Task: estimate the GGA-PBEsol result for the (11-20) surface of Ti3TaAl2C2 (P3m1) (4.6 Å film).
Answer: specific surface energy 2.8 J/m^2

Task: estimate the r2SCAN meta-GGA result for Zn replacing Ag (Zn_Ag) in BaSr2Ag6 (P6/mmm, no. 191) (substituted fraction x = 1/18).
Answer: a-axis lattice constant 8.274 Å, lattice parameter c 4.188 Å, average nearest-neighbor distance at the 3-coordinate dopant site 2.635 Å and ΔV/V (per-atom volumes) -0.472 %

Task: estimate the r2SCAN meta-GGA result for the (10-11) surface plane of Au5In2Sb2 (P-3m1, no. 164) (13.7 Å slab).
Answer: mean distance to the closest neighbouring atom 2.765 Å, z_max − z_min of the slab's atomic positions 11.92 Å and minimum interatomic distance 2.712 Å

Task: estimate the GGA-PBEsol result for the (100) surface plane of ordered GaAs0.4Sb0.6 (I-4m2, no. 119) (6.3 Å slab).
Answer: specific surface energy 0.6 J/m^2